Simulation summary

## methylated amorphous SiO2 (a model of SiOCH), with 2.8 Si-CH3 and 1.4 OH per nm², reaction O-H* + Si(nBu)(OH)3 → O-Si(nBu)(OH)2* + H2O (Si(nBu)(OH)3 = butyltrihydroxysilane), 1.45 nm² cell
ωB97M-V//r2SCAN+rVV10 with a CCSD(T) cluster correction results
remark: not checked against measurements; one patch of a glass that a learned potential made; the slab may have a lower form
adsorbed-product state energy with respect to the isolated reactants: -0.82 eV
reaction energy between isolated reactants and isolated products: -0.56 eV
reaction energy for desorption of the gaseous product: 0.26 eV

## bare Co(0001), reaction CoCp(CO)2 → Co(CO)2* + C5H5* (CoCp(CO)2 = dicarbonyl(cyclopentadienyl)cobalt) at a full inhibitor layer of (dimethylamino)trimethylsilane (bound by SiMe3(NMe2) → SiC5H14N* + ½ H2; 2.0 per nm²), less one molecule per cell,, 1.47 nm² cell
rev-vdW-DF2//r2SCAN+rVV10 results
remark: not checked against measurements; other bonds change too
adsorbed-product state energy with respect to the isolated reactants: -2.46 eV

## amorphous Al₂O₃ with 7.2 OH per 100 Å² of surface, reaction Si2H6 → SiH2(SiH3)* + H* (with one of the surface's OH pulled off it and onto the Si, so that the unit has no bond to the surface), simulation cell cross-section 1.11 nm²
rev-vdW-DF2//r2SCAN+rVV10 results
remark: not checked against measurements; a product has no bond to the surface, and might desorb; one patch of a glass that a learned potential made; the slab has a lower form
adsorbed-product state energy with respect to the isolated reactants: -0.20 eV

## Cu2O(100) with 5.6 bridging OH per nm² (a model of copper's native oxide), carrying the product of O-H* + Mo(NMe2)4 → O-Mo(NMe2)3* + HNMe2, reaction Mo(NMe2)3* + H2 → MoH(NMe2)2* + HNMe2, simulation cell cross-section 1.43 nm²
HSE06-D3(BJ)//r2SCAN+rVV10 results
remark: not checked against measurements; a structure isn't fully relaxed
reaction energy between isolated reactants and isolated products: 0.79 eV
reaction energy for desorption of the gaseous product: 0.86 eV

## TiN(111) capped with a complete F layer in place of the next N layer, reaction F* + Hf(NMe2)4 → NMe2* + HfF(NMe2)3 (Hf(NMe2)4 = tetrakis(dimethylamido)hafnium), simulation cell cross-section 0.93 nm²
optB88-vdW//r2SCAN+rVV10 results
remark: not checked against measurements; the gaseous product is hardly bound there; the product isn't quite the equation's
adsorbed-product state energy with respect to the isolated reactants: 0.67 eV

## amorphous HfO₂ with 6.7 OH per 100 Å² of surface, reaction O-H* + ZrCl4 → O-ZrCl3* + HCl at a full inhibitor layer of butanethiol (bound by BuSH + OH* → C4H9S* + H2O; 3.3 per nm²), less one molecule per cell,, simulation cell cross-section 1.19 nm²
r2SCAN+rVV10 results
remark: not checked against measurements; one patch of a glass that a learned potential made
adsorbed-product state energy with respect to the isolated reactants: -0.73 eV

## θ-TaN(0001) bearing a full NH overlayer in the N sites of the following layer, reaction N-H* + MoF6 → N-MoF5* + HF, simulation cell cross-section 0.89 nm²
rev-vdW-DF2//r2SCAN+rVV10 results
remark: not checked against measurements; its electronic state is in doubt
adsorbed-product state energy with respect to the isolated reactants: -0.94 eV
reaction energy between isolated reactants and isolated products: -0.84 eV
reaction energy for desorption of the gaseous product: 0.10 eV

## Pt(111) (clean surface), reaction HfCp(NMe2)3 → Hf(C5H5)(NMe2)2* + NMe2* (HfCp(NMe2)3 = (cyclopentadienyl)tris(dimethylamido)hafnium), simulation cell cross-section 1.07 nm²
r2SCAN+rVV10 results
remark: not checked against measurements; its electronic state is in doubt; other bonds change too
adsorbed-product state energy with respect to the isolated reactants: -3.31 eV

## a-Ta₂O₅ (4.7 OH/nm²) bearing O-Mo(PhEt)(PhEt·H)* formed by O-H* + Mo(PhEt)2 → O-Mo(PhEt)(PhEt·H)*, reaction Mo(PhEt)(PhEt·H)* + H2 → MoH(PhEt)* + PhEt·H2, simulation cell cross-section 1.27 nm²
optB88-vdW//r2SCAN+rVV10 results
remark: not checked against measurements; one patch of a glass that a learned potential made; the precursor's own reaction is doubtful; the reference surface isn't in its lowest form; the slab has a lower form; the surface rearranged as it relaxed
adsorbed-product state energy with respect to the isolated reactants: 0.19 eV
reaction energy between isolated reactants and isolated products: 0.48 eV
reaction energy for desorption of the gaseous product: 0.29 eV

## Si(110), with one H on each top Si atom, reaction Ru(tmm)(CO)3 → Ru(tmm)(CO)2* + CO (Ru(tmm)(CO)3 = tricarbonyl(trimethylenemethane)ruthenium), 1.25 nm² cell
HSE06-D3(BJ)//r2SCAN+rVV10 results
remark: not checked against measurements
adsorbed-product state energy with respect to the isolated reactants: 0.37 eV
reaction energy between isolated reactants and isolated products: 0.54 eV
reaction energy for desorption of the gaseous product: 0.17 eV

## bare W(110), reaction Mo(MeCp)(CO)2(NO) → O* + C8H7MoNO2* (Mo(MeCp)(CO)2(NO) = dicarbonyl(methylcyclopentadienyl)(nitrosyl)molybdenum) at a full inhibitor layer of aniline (bound by aniline → C6H6N* + ½ H2; 2.7 per nm²), less one molecule per cell,, 1.48 nm² cell
optB88-vdW//r2SCAN+rVV10 results
remark: not checked against measurements
adsorbed-product state energy with respect to the isolated reactants: -6.68 eV

## Cu(100)-c(2×2)-Cl (fourfold hollow sites), reaction MoO2Cl2 → MoOCl2* + O*, simulation cell cross-section 1.01 nm²
r2SCAN+rVV10 results
remark: not checked against measurements
adsorbed-product state energy with respect to the isolated reactants: 1.37 eV

## pristine TiC(100), reaction Ru(EtCp)2 → C14H17Ru* + H* (by C-H scission; Ru(EtCp)2 = bis(ethylcyclopentadienyl)ruthenium), simulation cell cross-section 1.21 nm²
RPBE//r2SCAN+rVV10 results
remark: not checked against measurements
adsorbed-product state energy with respect to the isolated reactants: 1.93 eV

## (0001)-oriented wurtzite ZnO with a hydroxyl-terminated surface carrying 5.6 bridged OH groups/nm², reaction Ru(dmbd)(CO)3 → RuC9H10O3* (in which the surface's O-H bond parts; Ru(dmbd)(CO)3 = tricarbonyl(2,3-dimethylbutadiene)ruthenium), simulation cell cross-section 1.08 nm²
rev-vdW-DF2//r2SCAN+rVV10 results
remark: not checked against measurements; the polar slab has an unscreened field
reaction energy to the adsorbed products relative to the separated reactants (annealed surface): -0.99 eV

## native oxide of molybdenum, modeled as amorphous MoO₃ with 4.1 OH per nm², reaction Ru(EtCp)(dmpd) → RuC14H20* (in which its Ru-C bond parts; Ru(EtCp)(dmpd) = (2,4-dimethylpentadienyl)(ethylcyclopentadienyl)ruthenium), simulation cell cross-section 1.46 nm²
rev-vdW-DF2//r2SCAN+rVV10 results
remark: not checked against measurements; one patch of a glass that a learned potential made; the path was followed in a higher electronic state
adsorbed-product state energy with respect to the isolated reactants: -1.46 eV

## Mo(110) (clean surface), reaction Si(OH)(OtBu)3 → Si(OtBu)3* + OH* (Si(OH)(OtBu)3 = tris(tert-butoxy)(hydroxy)silane) at a full inhibitor layer of aniline (bound by aniline → C6H6N* + ½ H2; 2.6 per nm²), simulation cell cross-section 1.54 nm²
rev-vdW-DF2//r2SCAN+rVV10 results
remark: not checked against measurements; a product has no bond to the surface, and might desorb; other bonds change too; the inhibitors move aside, over an unknown barrier
adsorbed-product state energy with respect to the isolated reactants: 0.70 eV

## amorphous WO₃ with 4.1 OH/nm² (model of the native oxide on W), reaction O-H* + Mo(NMe2)4 → O-Mo(NMe2)3* + HNMe2 (Mo(NMe2)4 = tetrakis(dimethylamido)molybdenum), simulation cell cross-section 1.46 nm²
optB88-vdW//r2SCAN+rVV10 results
remark: not checked against measurements; one patch of a glass that a learned potential made
adsorbed-product state energy with respect to the isolated reactants: -2.65 eV
reaction energy between isolated reactants and isolated products: -1.63 eV
reaction energy from the separated reactants to the separated products, with the surface annealed: -1.70 eV
reaction energy for desorption of the gaseous product: 1.03 eV

## Ru(0001) (clean surface), reaction C2H5S2* → C2H4 + HS* + S* at a full inhibitor layer of 1,2-ethanedithiol (bound by ethanedithiol → C2H5S2* + ½ H2; 3.2 per nm²), simulation cell cross-section 1.57 nm²
rev-vdW-DF2//r2SCAN+rVV10 results
remark: r2SCAN+rVV10 missed its lab check on layers' densities and losses; other bonds change too; the products may lie far above their lowest places
heat of reaction at the DFT energy level (ΔE), to adsorbed products: -1.40 eV

## amorphous RuO₂ film on Ru(0001) bearing 3.8 OH/nm² (model of the native oxide on Ru), reaction MoCl5 → MoCl4* + Cl* at a full inhibitor layer of butanethiol (bound by BuSH + OH* → C4H9S* + H2O; 3.8 per nm²), less one molecule per cell,, simulation cell cross-section 1.57 nm²
rev-vdW-DF2//r2SCAN+rVV10 results
remark: not checked against measurements; its electronic state is in doubt; one patch of a glass that a learned potential made; the reference layer relaxed to a lower form
adsorbed-product state energy with respect to the isolated reactants: -1.06 eV

## model of the native oxide film on cobalt, wurtzite CoO(0001) with bridging OH at a surface density of 5.7 nm⁻², reaction MoO2Cl2 → MoO2Cl* + Cl* at a full inhibitor layer of butanethiol (bound by BuSH + OH* → C4H9S* + H2O; 5.7 per nm²), less one molecule per cell,, simulation cell cross-section 1.40 nm²
rev-vdW-DF2//r2SCAN+rVV10 results
remark: not checked against measurements; a product has no bond to the surface, and might desorb; a surface atom is drawn up, over an unknown barrier; this method nearly closes the oxide's gap
adsorbed-product state energy with respect to the isolated reactants: -0.96 eV

## a-Si₃N₄ slab terminated by NH₂ (4.3 nm⁻²) and NH (4.3 nm⁻²), reaction [C2H4S2]H* + Hf(NMe2)4 → [C2H4S2]Hf(NMe2)3* + HNMe2 (Hf(NMe2)4 = tetrakis(dimethylamido)hafnium) at a full inhibitor layer of 1,2-ethanedithiol (bound by ethanedithiol + NH2* → C2H5S2* + NH3; 3.4 per nm²), simulation cell cross-section 1.16 nm²
ωB97M-V//r2SCAN+rVV10 results
remark: not checked against measurements; its edge-sharing tetrahedra may be unusually reactive; one patch of a glass that a learned potential made; the reference layer relaxed to a lower form; the slab has a lower form
adsorbed-product state energy with respect to the isolated reactants: -2.05 eV
reaction energy between isolated reactants and isolated products: -1.22 eV

## bare NiSi(010), in the setting Pnma, whose b is the shortest axis, reaction RuCp2 → Ru(C5H5)* + C5H5* (RuCp2 = bis(cyclopentadienyl)ruthenium), 1.13 nm² cell
rev-vdW-DF2//r2SCAN+rVV10 results
remark: not checked against measurements; the path was followed in a higher electronic state; the slab has a lower form
reaction energy to the adsorbed products relative to the separated reactants (annealed surface): -2.43 eV